r2SCAN predicts that tetragonal CaYTe₂ (space group P4/mmm, no. 123) has a magnetic moment of 0.00 μB/atom.
HSEsol predicts that monoclinic Mg₃Te₂Se (space group Cc, no. 9) has a magnetic moment of 0.00 μB/atom.